Calculated properties

InGaZnO4 in the amorphous state, O atom (bonded to 3 In and 1 Ga at 1.91 to 2.33 Å), undefected host, quenched structure no. 6 by r²SCAN (remark: such values missed their lab check; a learned potential made the glass) => quadrupole coupling C_Q of ¹⁷O 2.49 MHz, field-gradient asymmetry η 0.57
non-crystalline In–Ga–Zn oxide with [In]:[Ga]:[Zn] = 4:2:3, O atom (bonded to 2 In and 1 Ga at 1.84 to 2.14 Å), undefected host, quenched structure no. 2 by LAK on r2SCAN geometries (remark: such values missed their lab check; a learned potential made the glass; the sign means little, as η is near 1) => quadrupole coupling C_Q of ¹⁷O -3.24 MHz
non-crystalline In–Ga–Zn oxide with [In]:[Ga]:[Zn] = 3:1:2, O atom (bonded to 1 Ga and 3 Zn; 2.96 Å from the defect) at interstitial H (charge -1; as H on metal; nearest metals Ga at 1.6 Å, In at 2.2 Å, Zn at 3.2 Å, Zn at 3.3 Å and Zn at 3.3 Å) by LAK on r2SCAN geometries (remark: such values missed their lab check; a learned potential made the glass; usually not the lowest form at this charge; the sign means little, as η is near 1) => quadrupole coupling C_Q of ¹⁷O -3.63 MHz
In-Zn-O in the amorphous phase (In:Zn at. ratio 1:3), O atom (bonded to 3 Zn; 3.50 Å from the defect) at an O vacancy holding one H (charge -1; as H on metal; the missing O was bonded to 4 Zn; nearest metals Zn at 1.3 Å, Zn at 1.7 Å, Zn at 1.7 Å, Zn at 2.8 Å and In at 3.3 Å) by LAK on r2SCAN geometries (remark: such values missed their lab check; a learned potential made the glass; it may ionize in a larger cell; metals trap two of the electrons, and in HSE06 such forms are almost never as stable as charge +1; includes a lasting rearrangement of the glass) => quadrupole coupling C_Q of ¹⁷O 4.05 MHz
amorphous In-Ga-Zn oxide (In:Ga:Zn = 10:1:1), O atom (bonded to 2 In and 1 Ga at 1.79 to 2.12 Å), defect-free, quenched sample 1 by r2SCAN with semicore states (remark: such values missed their lab check; a learned potential made the glass) => quadrupole coupling C_Q of ¹⁷O 4.94 MHz